MoO2F2(a) + SiH3(a) → MoO2F(a) + SiH3F(a) on a Mo(110) surface by harmonic transition-state theory on RPBE//rev-vdW-DF2 (remark: only an estimate, as no saddle converged) → lg(kf/s⁻¹) at 200 °C, site-normalised, unit coverages 4.8, lg(kf/s⁻¹) at 300 °C, site-normalised, unit coverages 6.2, lg(kf/s⁻¹) at 400 °C, site-normalised, unit coverages 7.1, log₁₀(k_−1/s⁻¹), reverse step, per site with θ = 1 for each reacting adsorbate, T = 300 °C 2.0
decomposition of adsorbed CHCC to adsorbed CH and adsorbed C2 on the Ru(0001) surface by harmonic transition-state theory on RPBE//rev-vdW-DF2 → log10 kf(200 °C) in s⁻¹ 2.3, log10 kf(300 °C) in s⁻¹ 4.1, log10 kf(400 °C) in s⁻¹ 5.4, log₁₀(k_−1/s⁻¹), reverse step, per site with θ = 1 for each reacting adsorbate, T = 300 °C 2.3